Calculated properties

crystal	system	functional	remark	result
bare C54-TiSi2(001)	reaction Ru(chd)(CO)3 → Ru(chd)(CO)2* + CO* (with further changes of bonds; Ru(chd)(CO)3 = tricarbonyl(1,3-cyclohexadiene)ruthenium), 1.57 nm² cell, gas at 10 Pa	transition-state theory on rev-vdW-DF2//r²SCAN+rVV10	this method missed its lab check on sticking probabilities; includes a rearrangement of the surface; other bonds change too; the adsorbed molecule has a nearly broken bond; the slab has a lower form; with estimated vibrations	Arrhenius E_a of the reaction from the adsorbed state at 250 °C 0.72 eV; log10 k_fwd (k_fwd in s⁻¹, adsorbed reactant) at 250 °C 6.2
gas-phase formation of Hf(NH₂NH)I₃ and HI from HfI₄ and N₂H₄ by protonolysis	-	transition-state theory with Eckart tunneling on ωB97M-V//ωB97X-D3(BJ)	this method missed its lab check on rates	log10 P_rxn (per collision, T = 100 °C, high-pressure limit) -3.6; log10 P_rxn (per collision, T = 200 °C, high-pressure limit) -3.8; log10 P_rxn (per collision, T = 300 °C, high-pressure limit) -3.9; log10 P_rxn (per collision, T = 400 °C, high-pressure limit) -3.9
dissociative attachment process e + WH₂F → H⁻ + WHF in the gas phase	-	ωB97M-V//ωB97X-D3(BJ)	not checked against measurements	minimum energy thermochemically required for the reaction at 0 K 2.31 eV
CF2CO adsorbed on Ir(211)	-	rev-vdW-DF2	-	adsorption-induced change in zero-point energy 0.04 eV; Bader net charge Q_ads -0.84 e; adsorbate-induced work function change, one adsorbate per 1.09 nm² 0.26 eV; ω_max of the adsorbate (harmonic) 1131 1/cm